Simulation summary

| crystal | space group | system | method | remark | result |
|---|---|---|---|---|---|
| aqueous-phase scission of the tantalum–oxygen bond in TaO(OH)$_2$-OTaO(OH)$_2$ (a molecular model for Ta$_2$O$_5$) by the HF$_2$⁻ ion | - | no additional explicit H2O molecules, 1 mol/L etchant, path in which the incoming group first binds to the metal | ωB97M-V/C-PCM//B3LYP-D4 | this method missed its lab check; rough, as its top isn't a saddle; the metal has fewer neighbors than in many solids, so may react far more easily than its film; the metal may hold too few waters; with so few waters the barrier may be far off; ωB97M-V's barriers on metals are below measured ones; forms with a further bridge, which can be much lower, were left out | ΔG‡(25 °C, largest rise from reactants or any earlier minimum) 64.9 kJ mol⁻¹; common logarithm of the transition-state theory (TST) rate per bond per second in 1 molar etchant at 25 °C 1.4 |
| rhombohedral InGaZnO$_4$ (R3m) with La substituting for 11.1% of the Zn (1.4×10²¹ dopants per cm³) | - | Ga and Zn on separate crystal planes, periodically arranged neutral dopants, cell fixed to the undoped r2SCAN one, spin-orbit interaction omitted | LAK on r2SCAN geometries | not checked against measurements | electron Fermi energy referenced to the conduction band edge 1.266 eV |
| transformation of NH$_2$OH plus SiH(OH)$_2$(SiH$_3$) into SiH(OH)$_2$(ONH$_2$) plus SiH$_4$ under aqueous conditions | - | 1 mol dm⁻³ in pure water, undissociated forms, no explicit solvent | r2SCAN-D4/SMD//B3LYP-D4 | checked against only a few measurements | change in Gibbs energy on reaction at 25 °C -114.6 kJ mol⁻¹ |
| β-Si3N4(0001) with 6.0 F and 6.0 NH per nm² | - | recoil ejection of SiF from the surface, kick 50° from the outward normal at a random open azimuth to the group SiF as a whole, which has 3 Si-N bonds to the surface and whose Si lies 1.28 Å below the highest atom, 1.50 nm² cell at 0 K, one trajectory after a recoil of 27.73 eV | r2SCAN molecular dynamics | - | net potential-energy increase ΔE$_p$ after 89.52 fs 17.54 eV |
| Hf on the Zn site at the 180° domain boundary on the (21$\bar{3}$0) plane in wurtzite ZnO | - | IDB* model, kink interval 2½ cells, step mechanism: kink motion, charge: +2, wall area per defect: 89 Å² | r2SCAN+rVV10 | - | min. Hf bond length (most stable DW site) 1.97 Å; Bader charge of Hf at its most stable site at the domain wall 2.62 e; shortest Hf bond length in the preferred domain 1.96 Å; net atomic charge of Hf from Bader analysis, preferred domain 2.56 e |
| single interstitial W atom in a-GeS$_2$ | - | midgap Fermi level | HSE06 on r2SCAN geometries | not checked against measurements; a learned potential made the glass; no lower charge was tried; the guest binds to a flaw of the glass in some cells | stable charge state q 0.00 e |
| amorphous oxide of In and Zn in the atomic ratio 1:1 | - | O atom (bonded to 2 In and 2 Zn; 3.72 Å from the defect) at an O vacancy with one H 2.0 Å away (charge -1; as H on metal; the missing O was bonded to 3 In and 1 Zn; the metals nearest to the vacant site are Zn at 1.5 Å, In at 2.0 Å, In at 2.3 Å, In at 2.8 Å and In at 3.0 Å) | LAK on r2SCAN geometries | such values missed their lab check; a learned potential made the glass; it may ionize in a larger cell; metals trap two of the electrons, and in HSE06 such forms are almost never as stable as charge +1; the sign means little, as η is near 1 | ¹⁷O quadrupolar coupling constant C_Q -1.46 MHz |
| beta-Ga2O3 | C2/m | Hg on Ga's site, charge +1, spin 1, on the Ga site with 6 O at a mean 2.00 Å, about Cs symmetry, nucleus: Hg with 6 O at 2.09 to 2.20 Å, part of the defect and with the most spin | r2SCAN on HSE06 geometries | the isotropic part lacks core polarization | ¹⁹⁹Hg isotropic hyperfine coupling constant A$_{iso}$ -1218 MHz; anisotropic ¹⁹⁹Hg hyperfine constant b (A∥ = a + 2b) -16.6 MHz |
| α-aluminum(III) oxide | - | carbon at the aluminum position complexed with fluorine at the oxygen position, charge +3, spin 1/2, about C1 symmetry, nucleus: C with 3 O at 1.29 to 1.30 Å, part of the defect, 2.85 Å from the atom with the most spin | r2SCAN on HSE06 geometries | in a test radical the isotropic part was over 25% off the all-electron value | ¹³C Fermi contact term a 0.03 MHz; anisotropic ¹³C HFC A$_{aniso}$ (A∥ = A$_{iso}$ + 2A_aniso) 0.74 MHz |
| cubic diamond (carbon) | - | substitutional magnesium atom complexed with a substitutional silicon atom, Q = -1, S = 1/2, point group ~Cs | r2SCAN on HSE06 geometries | - | total carbon spin population 0.96 electrons; total magnesium spin population 0.02 electrons; total silicon spin population 0.01 electrons |
| AlN (aluminium nitride) | - | yttrium at the aluminum position complexed with a vacancy on the aluminum sublattice, charge -1, spin 1, about Cs symmetry, nucleus: N with 3 Al at 1.86 to 1.88 Å, with the most spin, mean of 2 alike | HSE06 hybrid DFT | - | isotropic ¹⁴N hfcc 15.6 MHz; axial part b of the ¹⁴N hyperfine interaction (A∥ = a$_{iso}$ + 2b) 17.6 MHz; C$_Q$(¹⁴N) 5.05 MHz; η$_Q$ 0.03; integrated spin magnetization in the atom's Voronoi volume 0.769 electrons; site-projected net spin of s character (PAW sphere) 0.021 electrons |
| Pd$_2$Si (dipalladium silicide) | P$\bar{6}$2m | vacancy-assisted yttrium migration, substitutional on the Pd site, paired with V_Pd | optB86b-vdW on r2SCAN geometries | the same calculation in r2SCAN missed its lab check | diffusion activation energy at constant vacancy concentration 1.03 eV |
| diamond-cubic Ge | Fd-3m | N on Ge's site next to Sn on Ge's site, net spin 0 μB at charge +1 and 1 μB at charge 0 | HSE06 hybrid DFT | such values missed their lab check | E$_{rel}$ (q = +1, from the q = 0 geometry) 0.03 eV; Huang–Rhys factor in charge state +1, starting from the geometry of charge state 0 1.8; energy of the effective phonon mode at charge +1, 1D configuration coordinate for the +1/0 transition 18 meV; E$_{rel}$ (q = 0, from the q = +1 geometry) 0.03 eV; Huang–Rhys factor in charge state 0, starting from the geometry of charge state +1 1.8; energy of the effective phonon mode at charge 0, 1D configuration coordinate for the +1/0 transition 18 meV |
| a-InGaZnO (In:Ga:Zn = 1:1:2) | - | Zn atom (bonded to 4 O; to 5 O without the defect; 3.64 Å from the defect) at an O vacancy with one H 3.7 Å away (charge -1; as H on metal; the missing O was bonded to 2 Ga and 1 Zn; the metals nearest to the vacant site are Zn at 1.4 Å, In at 1.9 Å, Zn at 2.3 Å, Ga at 3.0 Å and Zn at 3.3 Å) | r2SCAN meta-GGA | such values missed their lab check; a learned potential made the glass; metals trap two of the electrons, and in HSE06 such forms are almost never as stable as charge +1 | ⁶⁷Zn NMR quadrupolar coupling parameter C_Q -19.1 MHz; asymmetry parameter η of the electric field gradient tensor 0.59 |
| the reaction Ru(chd)(CO)* → Ru(chd)* + CO* on Ru/Si-terminated CsCl-type RuSi(110) precovered with 14.4 Si per nm² | - | 0.97 nm² cell, chd: 1,3-cyclohexadiene | RPBE//rev-vdW-DF2 | this method puts whole depositions too far uphill; the surface itself rearranges; an adsorbed state may be short-lived | energy of reaction with all species adsorbed separately 0.53 eV |
| the reactant complex of the gas-phase ligand exchange TiH2I2 + AlH3 → TiH3I + AlH2I | - | singlet | ωB97X-D3(BJ) | - | Mayer bond order (MBO) of the additional H–Al bond linking the reactants 0.60; Hirshfeld partial charge summed over the first reactant's atoms -0.18 e |
| amorphous InGaZnO4 | - | reaction In-O + HF → In-F + H-O of one molecule with one In-O bond, at one 2.2 Å bond picked for a low transition state, with the attacked In bonded to 5 O, and the leaving O to 2 Zn and 2 In at angles of 103°, 104° and 105° to the bond | PBE0-D3(BJ) on r2SCAN+rVV10 geometries | a learned potential made the glass | computed Γ-point band gap of the cell before the molecule is introduced 3.24 eV |
| amorphous oxide of In and Zn in the atomic ratio 2:1 | - | O atom (bonded to 4 In; 2.72 Å from the defect) at interstitial H (charge +1; as a hydroxyl; nearest metals In at 2.6 Å, In at 2.6 Å, In at 2.9 Å, In at 3.4 Å and In at 3.5 Å) | HSE06 on r2SCAN geometries | such values missed their lab check; a learned potential made the glass | ¹⁷O quadrupolar coupling constant C_Q 3.38 MHz |
| C diffusion along the coincidence interface of Rh(111) with Ti(0001) | - | 16:13 interface supercell, azimuthal rotation 13.9°, misfit strain of 1.6% and 1.6% taken up by Ti | r2SCAN meta-GGA | this method missed its lab check; an idealized interface; metastable, as the host can rebuild around the defect; the defect probably lies lower away from the interface | segregation energy referenced to the solute's lowest-energy site in bulk Rh (negative values favor segregation) -0.59 eV |
| a free-standing (101) film of 8 cation layers cut from polar orthorhombic (Pca21) Hf0.5Zr0.5O2 | - | polar axis c, Hf and Zr in alternate planes, with 3 × (O replaced by NH) on each face per 37 Å² cell | HSE06 on r2SCAN+rVV10 geometries | not checked against measurements; includes the effect of the field from its faces' net charge; it may have no barrier to the lower form; only metastable | area-normalized excess energy ΔE/2A (average of both faces, relative to the crystal and free NH$_3$ and H$_2$O at 0 K) 2.924 J m⁻² |
| monoclinic HfO$_2$($\bar{1}$11), initially bare, with 0.8 HBr per nm² added | - | recoil ejection of OH from the surface, T = 0 K, supercell area 1.31 nm², one trajectory following a 7.527 eV outward normal recoil of the whole OH species, with its O atom 1.11 Å deeper than the topmost atom and 2 O–Hf bonds to the surface | r2SCAN molecular dynamics | - | restoring force on the OH group at t = 5.97 fs 3.45 eV/Å; restoring force on the OH group at t = 12.69 fs 3.41 eV/Å; restoring force on the OH group at t = 20.54 fs 2.51 eV/Å; restoring force on the OH group at t = 29.46 fs 1.76 eV/Å; restoring force on the OH group at t = 41.46 fs 0.87 eV/Å; restoring force on the OH group at t = 54.62 fs 0.56 eV/Å |
| Al$_7$GaN$_8$ | Cm | carbon at the nitrogen position, ordered alloy structure, 2a position with a local environment of 3 Al and 1 Ga at distances averaging 1.91 Å, growth conditions minimizing the defect formation energy, μ − μ(element) = 0 eV for C and -1.3 eV for N | r2SCAN with HSE06 band edges | an unsure finite-size correction; not checked against measurements | defect formation energy of the +3 charge state for E$_F$ at the valence band edge 2.67 eV |
| the aqueous cleavage of the Si-O bond of SiF2-O in the ring SiF2O(SiH2O) (a cluster model of strained SiO2) by H3PO4 | - | 3 further explicit waters, etchant at 1 mol/L, associative path | ωB97M-V/C-PCM//B3LYP-D4 | this method missed its lab check | ΔG of adduct intermediate IM4 with respect to the separate reactants at 25 °C -20.9 kJ mol⁻¹; G$_{rel}$ of the 5th TS (Si-O bond scission, T = 25 °C, referenced to separated reactants) -17.8 kJ mol⁻¹; product-complex free energy at 25 °C, referenced to the free reactants -98.9 kJ mol⁻¹ |
| Si(100)-(2×1), with one H on each dimer atom | - | gain peak (mostly the Si-H stretch of SiH bonded to three Si; the higher in wavenumber of 2 such) in the infrared difference spectrum (after less before, reacting groups only, field normal to the surface, 20 cm-1 line width) of the step Si-H* + Mo(NtBu)2(NMe2)2 → Si-Mo(NtBu)2(NMe2)* + HNMe2, 1.2 nm² cell | r2SCAN+rVV10 | not checked against measurements; the product may have lower forms | IR intensity increase ΔI per cell, as one line of the same peak height 15 km/mol |
| monoclinic zirconium(IV) oxide | P2$_1$/c | yttrium at the zirconium position, M$_{tot}$ = 1 μ_B at q = 0, M$_{tot}$ = 0 μ_B at q = -1 | DD-r2SCAN | the same atoms are lower as another defect; such values missed their lab check | energy of the effective phonon mode at charge 0, 1D configuration coordinate for the 0/-1 transition 33 meV; E$_{rel}$ (q = -1, from the q = 0 geometry) 1.36 eV; Huang–Rhys factor in charge state -1, starting from the geometry of charge state 0 33; energy of the effective phonon mode at charge -1, 1D configuration coordinate for the 0/-1 transition 36 meV; PL FWHM (0 K, electron capture, initial charge 0) 0.58 eV |
| Bi3SbTe6 | R-3m | Ge on Te's site, an ordered alloy, on the 6c site with 3 Bi neighbours at a mean 3.07 Å | r2SCAN+rVV10 with HSE06 band edges | a charge may not be stable; a further charge may be stable; this method missed its lab check | highest stable charge state 4 e; lowest stable charge state -2 e |
| interstitial H in amorphous In-Sn-Zn oxide (In:Sn:Zn = 3:1:2) | - | 145-atom sample no. 3 | r2SCAN meta-GGA | a learned potential made the glass; not checked against measurements | average relative energy across all O sites, with the most stable configuration found as zero, charge +1 0.77 eV; root-mean-square deviation of the site energy from its mean over all O sites, q = +1 0.35 eV |
| amorphous oxide of Ga and Zn in the atomic ratio 2:1 | - | O atom (neighbours Ga at 1.86 Å (which has 5 O), Ga at 1.87 Å (4 O), Ga at 1.94 Å (4 O)), defect-free, melt-quenched sample 3 | r2SCAN meta-GGA | not checked against measurements; a learned potential made the glass | ΔE$_B$(O 1s, initial state) with respect to the pristine-film O average 0.41 eV |
| Si3Ge (P-4m2) with V on 6.25% of the Ge sites (7.5×10²⁰ cm⁻³) | - | ordered alloy, periodic array of neutral dopants, at the undoped r2SCAN lattice, no spin-orbit coupling | HSE06 on r2SCAN geometries | not checked against measurements | energy of the conduction valley at 0.33 along Γ→Z above the CBM, undoped host 0.179 eV |
| gas-phase conversion of BBr$_3$ to BBr$_2$OC(CH$_3$)(O) via protonolysis by CH$_3$C(O)OH with release of HBr | - | - | ωB97M-V//ωB97X-D3(BJ) | this method missed its lab check on activation energies | 298 K activation enthalpy for the singlet channel measured from the separated-reactant asymptote -26.8 kJ mol⁻¹ |
| pristine Al(111) | - | ordered monolayer of the phosphonic acid C11H26NO3P (R-PO(OH)2 → RPO3H* + ½ H2, R = 11-aminoundecyl), packing density 4.15 molecules/nm², 2 per supercell | BEEF-vdW on rev-vdW-DF2 geometries | not checked against measurements | work function of the unfunctionalized surface 4.27 eV |
| h-BN-like ZnO with 8.33% Mn substitution on the cation sublattice, layers constrained to be planar | - | unstressed, disorder represented by a single Zn$_{44}$Mn$_4$O$_{48}$ quasirandom cell | HSE06 on r2SCAN+rVV10 geometries | not checked against measurements | E$_{VBM}$ − E$_{VBM}$(wurtzite), aligned at the anions 0.25 eV; conduction band minimum relative to that of the wurtzite phase, anion-aligned 0.06 eV |